Calculated properties

With LAK on r2SCAN geometries, we obtain for a Zn atom (neighbours O at 1.93, 1.99 and 2.13 Å; H at 1.61 Å; nearest metal Ga at 2.69 Å; 1.61 Å from the defect) at an O vacancy holding one H (charge -1; as H on metal; the missing O was bonded to 1 Ga and 3 Zn; nearest metals Ga at 1.6 Å, Zn at 1.8 Å, Zn at 2.1 Å, Zn at 2.7 Å and Ga at 3.2 Å) in amorphous Ga-Zn oxide (Ga:Zn = 1:5) (remark: such values missed their lab check; a learned potential made the glass; metals trap two of the electrons, and in HSE06 such forms are almost never as stable as charge +1) a ⁶⁷Zn NMR quadrupolar coupling parameter C_Q of 21.9 MHz and an asymmetry parameter of the nuclear quadrupole interaction of 0.67.